Simulation summary

LiNaO in Cmmm
functional: HISS
V/N: 12.3 Å3/atom

ZnMg2O3 in P-6m2, +2% biaxial strain in the (0001) plane, other dimensions held
functional: r²SCAN
calculated band-gap energy: 2.30 eV

Bi4Rh4SeS3 in R3
functional: PBEsol
CBM effective mass: 0.42 m0

Pd4Mo in I4/m, +1% biaxial strain in the (001) plane
functional: r2SCAN-L
near-Fermi-level density of states (DOS, window half-width ≈ 0.2 eV): 0.842 states/eV per atom
total energy per atom referenced to zero strain: 1.907 meV atom⁻¹
average in-plane stress (σxx + σyy)/2 (tensile > 0): 1.989 GPa

Ac3K2CsTe6 in C2/m
functional: HSE06
calculated band-gap energy: 2.58 eV

Sr6ZrO8 in Fm-3m, +4.5% uniaxial strain along [111], other dimensions held
functional: HSE06
calculated lowest direct band-gap energy E_dir: 4.959 eV

Na2RbH3 in Immm, +1.5% uniaxial strain along [001]
functional: LDA
total energy per atom referenced to zero strain: 0.216 meV atom⁻¹
uniaxial stress (tension positive): 0.531 GPa

1T-SnSe2 in P-3m1, +3.38% shear strain between [11-20] and [0001]
functional: rVV10
remark: doubtful: it relaxed to a cell whose proportions differ from the given one's by over 8%
total energy per atom referenced to zero strain: 0.851 meV atom⁻¹
shear stress σs: 0.300 GPa

ZnPt2Ba2 in R-3m
functional: SevenNet-0 (machine-learned potential)
remark: without LO-TO splitting
maximum zone-center phonon frequency (no LO-TO splitting): 180 cm^-1

AlGa2AsSe3 in Cm
functional: PET-OMAD-S (machine-learned potential)
formation enthalpy: -0.55 eV per atom

rutile VO2 in P42/mnm, -1% uniaxial strain along [110]
functional: LDA
near-Fermi-level density of states (DOS, window half-width ≈ 0.2 eV): 0.615 states/eV per atom
DOS spin polarization near EF: 61.98 %
highest spin moment of any atom: 0.762 Bohr magnetons

SnCd2Mg in P4/mmm, on the lattice of MgAg2Sn
functional: HSE06
lowest optical phonon frequency at Γ (imaginary shown as negative): 81.21 cm^-1

Al3In2As4Sb in Cm
functional: PBEsol
bulk elastic modulus: 61 GPa

In3BN2P2 in P-4m2, +0.75% biaxial strain in the (001) plane
functional: HSE06
V/N: 16.8 Å3/atom

CaS2 in I4/mcm
functional: PBEsol
hole conductivity effective mass (directional harmonic mean): 0.430 m0
GH: 38.44 GPa
modulus of elasticity (Hill average): 95.46 GPa
C11: 106.3 GPa
C12: 67.96 GPa

Cd8S6SeTe in R3m, -2% uniaxial strain along [0001]
functional: PET-OMAD-S (machine-learned potential)
total energy per atom referenced to zero strain: 2.065 meV atom⁻¹
uniaxial stress (tension positive): -1.252 GPa

BiInRb2I6 in R-3
functional: optB88-vdW
remark: doubtful: it includes the strain energy of another functional's geometry
formation enthalpy: -1.21 eV per atom

TaV2S5Se in P3m1
functional: r2SCAN+D3(BJ)
remark: doubtful
formation enthalpy: -1.12 eV per atom

PdNi2S4 in Cmmm
functional: PBEsol
remark: doubtful: two programs disagree under PBEsol
formation enthalpy: -0.27 eV per atom

CsY2TlS4 in P-6m2, on the lattice of CsY2TlSe4
functional: MACE-MPA-0 (machine-learned potential)
remark: without LO-TO splitting
maximum zone-center phonon frequency (no LO-TO splitting): 269 cm^-1

W2RuC2N in Amm2
functional: PET-OMAD-S (machine-learned potential)
lowest optical phonon frequency at Γ (imaginary shown as negative): -35.15 cm^-1

Ag2Al2S3Te in C2
functional: HSE06
calculated band-gap energy: 2.63 eV

AlIn2ScN4 in R-3m, at 8 GPa
functional: LAK
calculated band-gap energy: 2.50 eV

HfSe2 in R-3m, at 2 GPa
functional: HSE06+D3
unit-cell edge length a: 3.700 Å
unit cell dimension c: 18.49 Å
D_calc: 7.646 g/cm3
mean nearest-neighbour distance: 2.646 Å
smallest first-neighbour distance of selenium: 2.646 Å
longest Se bond length in the first coordination shell: 2.646 Å
observed: HfSe2 (P-3m1) at ambient pressure: density = 7.46 g/cm³